First-principles data

Q: What does PET-OMat-S+D3(BJ) (machine-learned potential) give for InAl2Te3 (C2/m, #12) (remark: without LO-TO splitting)?
A: The highest phonon wavenumber at q = 0 (without LO–TO splitting) is 408 1/cm.

Task: estimate the TPSS result for Al3BN2P2 (P-4m2, #115) (biaxially strained by +2.4% in the (001) plane).
Answer: elastic strain energy 9.503 meV atom⁻¹ and ⟨σ∥⟩ (tension positive) 4.803 GPa

Q: What does AM05 give for Cr2Ir (Fd-3m, #227)?
A: The E_form is -0.11 eV/atom.

Q: What does HSE06 give for TaZrWMo (P4mm, #99)?
A: The average DOS within approximately ±0.2 eV of the Fermi level is 0.979 states/eV per atom and the average vF is 5.602 10⁵ m/s.

Task: estimate the PBEsol+U result for Ba2LaFeO6 (Fm-3m, #225) (remark: not the ground state; without LO-TO splitting).
Answer: highest phonon wavenumber at q = 0 (without LO–TO splitting) 651 1/cm

Q: What does r2SCAN give for Mg4LaY (F-43m, #216) (biaxially strained by -1.5% in the (110) plane)?
A: The theoretical electronic band gap is 0.00 eV.

Task: estimate the PET-OMAD-S (machine-learned potential) result for InGa2Sb2P (Cmc21).
Answer: speed of sound (longitudinal, polycrystalline) 4.058 km s⁻¹, polycrystalline transverse sound velocity 2.241 km s⁻¹ and θD from elastic constants 247.4 K

Task: estimate the MACE-MPA-0 (machine-learned potential) result for Ba2RuCuN (P4/mmm, #123).
Answer: C44 7.32 GPa, ν_VRH 0.321, speed of sound (longitudinal, polycrystalline) 3.216 km s⁻¹, polycrystalline transverse sound velocity 1.653 km s⁻¹ and θD from elastic constants 185.3 K

Q: What does LAK give for Pd2PtAl (P4/mmm)?
A: The theoretical electronic band gap is 0.00 eV.

Task: estimate the LDA result for TaCoGe (F-43m, #216).
Answer: largest normal-mode wavenumber at the simulation cell's Brillouin-zone center 326.3 1/cm

Q: What does MS-PBEl give for CaZnCuGe2 (I-4m2, #119)?
A: The cell volume per atom is 18.2 Å^3/atom.

Q: What does r2SCAN give for Y2LuAlO (P4/mmm) (at 5 GPa)?
A: The lowest optical phonon frequency at Γ (imaginary shown as negative) is 124.5 1/cm.

Q: What does PBEsol give for InBiTa2O8 (P-1)?
A: The average high-frequency dielectric constant is 5.851 and the orientationally averaged refractive index in the long-wavelength limit is 2.419.

Task: estimate the WC result for HfPt (P21/m, #11).
Answer: average DOS within approximately ±0.2 eV of the Fermi level 0.462 states/eV per atom and average vF 4.143 10⁵ m/s

Experiment gives unstrained BeO (hexagonal, P63mc) a refractive index of 1.72 (at 589 nm).
Task: estimate the G0W0+BSE result for BeO (P42/mnm, #136) (biaxially strained by +2% in the (110) plane).
Answer: refractive index n at 589 nm with electron-hole interaction 1.708

Q: What does LDA give for B2 RuSi?
A: The cell volume per atom is 12.2 Å^3/atom.

Task: estimate the MACE-MPA-0 (machine-learned potential) result for SrMoF6 (I4/m) (-1% uniaxial strain along [110]).
Answer: cell volume per atom 21.9 Å^3/atom

Q: What does mBEEF give for SrSnP2O8 (C2/m, #12)?
A: The E_form is -2.68 eV/atom.

Q: What does PBEsol give for BaSrAs2 (P-6m2)?
A: The lowest optical phonon frequency at Γ (imaginary shown as negative) is 93.55 1/cm.

Q: What does r2SCAN give for ScZrN2 (P4/mmm, #123)?
A: The average DOS within approximately ±0.2 eV of the Fermi level is 0.215 states/eV per atom and the average vF is 8.928 10⁵ m/s.

Q: What does PET-OMAD-S (machine-learned potential) give for ordered In0.25Ga0.75As (Pmm2, #25) (biaxially strained by -0.5% in the (010) plane)?
A: The lowest optical phonon frequency at Γ (imaginary shown as negative) is 48.76 1/cm.

Q: What does r2SCAN give for Fe5Co3 (R32, #155)?
A: The ρ_calc is 8.181 g/cc, the nearest-neighbor distance averaged over all atoms is 2.325 Å, the lattice parameter along the a axis is 6.396 Å, the lattice constant c is 7.839 Å and the ⟨d⟩ from the Co site to its 14 NNs is 2.631 Å.

Q: What does r2SCAN give for Ga4NP2Sb (P3m1, #156)?
A: The lowest optical phonon frequency at Γ (imaginary shown as negative) is 47.34 1/cm.

Task: estimate the r2SCAN result for Rb2NbMnF6 (Fm-3m, #225).
Answer: E_form -2.81 eV/atom

Task: estimate the PBEsol result for LaOsSi3 (I4mm).
Answer: cell volume per atom 17.9 Å^3/atom

Q: What does r2SCAN give for ordered In0.25Al0.75Sb0.25As0.75 (P3m1, #156)?
A: The cell volume per atom is 25.8 Å^3/atom.

Q: What does r2SCAN give for ordered AlAs0.5Sb0.5 (Pmn21, #31)?
A: The direction-averaged hole mass mh (harmonic mean) is 0.337 m_e.

Task: estimate the r²SCAN+rVV10 result for 1T-VSe2.
Answer: average DOS within approximately ±0.2 eV of the Fermi level 0.523 states/eV per atom, average vF 1.815 10⁵ m/s, spin polarisation of the electronic states near the Fermi level 83.70 % and largest local spin magnetic moment μ_spin 1.315 μB

Q: What does OFR2 give for Sr2PdAl2Ga (P-6m2, #187)?
A: The average DOS within approximately ±0.2 eV of the Fermi level is 0.669 states/eV per atom.

Q: What does PET-OMat-S (machine-learned potential) give for V5S4 (I4/m, #87)?
A: The lowest optical phonon frequency at Γ (imaginary shown as negative) is 181.3 1/cm.

Task: estimate the rVV10 result for SnBiTe3 (R-3, #148).
Answer: Voigt–Reuss–Hill shear modulus 12.75 GPa, VRH Young's modulus 32.96 GPa, C11 53.29 GPa, C12 17.37 GPa, C13 17.61 GPa and C33 32.87 GPa

Q: What does LC-ωPBE give for LaYV2O8 (I-4m2, #119)?
A: The theoretical electronic band gap is 9.90 eV.